Simulation summary

r2SCAN ΔSCF on r2SCAN+rVV10 geometries gives a Ta atom (in C8H20N2OTa; bonded to 2 N and O, and to O of the surface) of the adsorbed product of the step O-Ta(NtBu)(NEt2)2* + H2O → O-Ta(NtBu)(NEt2)(OH)* + HNEt2 (earlier: Ta(NtBu)(NEt2)3 binds at O-H and loses NEt2 as HNEt2) on amorphous Ta₂O₅ surface at a coverage of 4.7 OH per nm² (surface concentration Γ = 0.79 nm⁻²) (remark: its lab check passed, but had no case like this; one small patch, and a learned potential made the glass; the surface is metastable, as it has a lower form; its calibration, in a metal, may not carry over; the product may have lower forms; less sure for a transition metal in a compound) a binding energy E_b of the tantalum 4f7/2 level with respect to the vacuum level of the surface without adsorbates (calibrated to one measured line) of 29.55 eV.
RPBE ΔSCF on r2SCAN+rVV10 geometries predicts that a surface Ta atom (bonded to 5 N, and to N of the adsorbate; 0.6 Å below the adsorbate-free surface's top heavy atom; one of 2 alike) beside intact adsorbed SiH2(NEt2)2 on distorted cubic TaN(100) without adsorbates (surface concentration Γ = 0.65 nm⁻²) (remark: its lab check passed, but had no case like this; the thin slab distorts; the surface is metastable, as it has a lower form; the slab is probably too thin, so it may be 0.4 eV off; its calibration, in a metal, may not carry over) has a Ta 4f7/2 BE (vs. E_F, one-point calibration to experiment) of 23.70 eV.
PBEsol ΔSCF on r2SCAN+rVV10 geometries gives a Ta atom (in C8H24N4Ta; bonded to 4 N, and to Ge of the surface) of the adsorbed product of the step Ta(NMe2)5 → Ta(NMe2)4* + NMe2* on clean Ge(100)-p(2×2) with buckled dimers (surface concentration Γ = 0.78 nm⁻²) (remark: its lab check passed, but had no case like this; its calibration, in a metal, may not carry over; the product may have lower forms; less sure, as electrons probably drifted into a level that the hole pulls down; less sure for a transition metal in a compound) a binding energy E_b of the tantalum 4f7/2 level with respect to the vacuum level of the surface without adsorbates (calibrated to one measured line) of 29.13 eV.
r2SCAN ΔSCF on r2SCAN+rVV10 geometries predicts that a surface Ta atom (bonded to H and 10 Ta, and to C of the adsorbate; 0.1 Å above the adsorbate-free surface's top heavy atom; one of 2 alike) beside the adsorbed product of the step OMe* → H2C=O* + H* (earlier: OMe is adsorbed alone) on bare Ta(110) surface (surface concentration Γ = 0.81 nm⁻²) (remark: the product may have lower forms) has a Ta 4f7/2 BE (vs. E_F, one-point calibration to experiment) of 22.06 eV, a Ta 4f7/2 core-level shift with respect to the substrate line of 0.49 eV, a Ta 4f7/2 BE shift from the substrate line (initial-state part only) of 0.55 eV and a final-state relaxation term in BE(Ta 4f7/2) − BE(substrate Ta 4f7/2) of -0.06 eV.
r2SCAN ΔSCF on r2SCAN+rVV10 geometries gives a Ta atom (in C12H29N3Ta; bonded to 3 N, and to 2 O of the surface) of the adsorbed product of the step O-H* + Ta(NtBu)(NEt2)3 → O-Ta(NtBu)(NEt2)2* + HNEt2 on amorphous HfO₂ surface at a coverage of 6.7 OH per nm² (surface concentration Γ = 0.84 nm⁻²) (remark: its lab check passed, but had no case like this; one small patch, and a learned potential made the glass; its calibration, in a metal, may not carry over; the product may have lower forms; less sure for a transition metal in a compound) a binding energy E_b of the tantalum 4f7/2 level with respect to the vacuum level of the surface without adsorbates (calibrated to one measured line) of 28.57 eV.